First-principles data

HfZrS2Te2 in P2/m, 2D form, 3L by MS2 → E_vac − EF 5.15 eV